{"compound": "β-Ga₂O₃", "system": "vacancy–Zr defect pair (VO–ZrGa), on an Ga site with 6 O neighbours (mean 2.00 Å) and an O site with 4 Ga neighbours (mean 2.01 Å), total moment 1 μB at q = +2 and 0 μB at q = +1, metastable geometry at q = +2 and +1", "method": "HSE06", "remark": "one charge is never the lowest (negative U); the pair isn't bound at some charges; such barriers missed their lab check, and real ones can be far lower", "classical electron-capture energy barrier from the crossing of the configuration-coordinate curves, initial charge +2 [eV]": 0.12, "electron capture barrier from Marcus theory (initial charge state +2) [eV]": 0.09}